First-principles data

crystal; symmetry; case; theory; result
PtCu3; P4/mmm; -; PBE; "DOS within ~0.2 eV of EF 0.339 states/eV per atom; mean carrier speed at the Fermi energy 8.041 10⁵ m/s"
Mo4CoPtNi2; P4/mmm; using the Fe4CoPtNi2 cell parameters; WC; DOS within ~0.2 eV of EF 0.808 states/eV per atom
RuCoPtSi6; Imm2; +1% isotropic strain within the (100) plane; WC; DOS within ~0.2 eV of EF 0.392 states/eV per atom
VZn2Ge; P4/mmm; -; PBEsol; "DOS within ~0.2 eV of EF 0.841 states/eV per atom; mean carrier speed at the Fermi energy 2.906 10⁵ m/s; spin polarisation near the Fermi level 46.96 %; maximum atom-resolved spin moment 0.580 μB"
ZrTiSi2; Pmmm; under an applied pressure of 3 GPa; PBE; "DOS within ~0.2 eV of EF 0.528 states/eV per atom; mean carrier speed at the Fermi energy 4.561 10⁵ m/s"
TiVP2; Imm2; +1.6% isotropic strain within the (010) plane; r²SCAN; "DOS within ~0.2 eV of EF 0.529 states/eV per atom; mean carrier speed at the Fermi energy 2.145 10⁵ m/s; spin polarisation near the Fermi level -32.91 %; maximum atom-resolved spin moment 0.639 μB; energy difference ΔE with respect to the unstrained lattice 5.527 meV per atom; average of the two in-plane principal stresses (tension taken as positive) 3.887 GPa"
Ru5Rh; C2/m; under biaxial strain of +2.4% in the (001) plane, other dimensions fixed; r2SCAN+rVV10; DOS within ~0.2 eV of EF 1.097 states/eV per atom
Zr3N2; R-3m; -; r2SCAN+rVV10; DOS within ~0.2 eV of EF 0.437 states/eV per atom
VC; P-6m2; +2% isotropic strain within the (0001) plane; WC; "DOS within ~0.2 eV of EF 0.704 states/eV per atom; mean carrier speed at the Fermi energy 2.707 10⁵ m/s; spin polarisation near the Fermi level -5.16 %; maximum atom-resolved spin moment 0.641 μB; energy difference ΔE with respect to the unstrained lattice 11.64 meV per atom; average of the two in-plane principal stresses (tension taken as positive) 10.05 GPa"
L12 LuAl3; Pm-3m; -; PBEsol; DOS within ~0.2 eV of EF 0.337 states/eV per atom
CoPtCu; P3m1; using the CoNiCu cell parameters; PBEsol; "DOS within ~0.2 eV of EF 0.752 states/eV per atom; spin polarisation near the Fermi level -58.78 %; maximum atom-resolved spin moment 1.509 μB"
HfCoGa5; P4/mmm; -0.5% isotropic strain within the (001) plane; PW91; DOS within ~0.2 eV of EF 0.383 states/eV per atom
In3NSb2; P3m1; using the In3NAs2 cell parameters; PBE; DOS within ~0.2 eV of EF 0.210 states/eV per atom
ZrReS2Te2; P-6m2; under an applied pressure of 0.5 GPa; rev-vdW-DF2; DOS within ~0.2 eV of EF 0.955 states/eV per atom
WMo; Cmmm; -; RPBE; DOS within ~0.2 eV of EF 0.538 states/eV per atom
CoSi; P63/mmc; -; WC; "DOS within ~0.2 eV of EF 0.492 states/eV per atom; relative energy vs. the P213 polymorph 254.5 meV per atom"